First-principles data

| formula | space group | theory | lowest optical phonon at the zone centre (negative if imaginary) [cm⁻¹] |
|---|---|---|---|
| W5Co2MnNi2 | P4/mmm | MACE-MPA-0 (machine-learned potential) | 55.16 |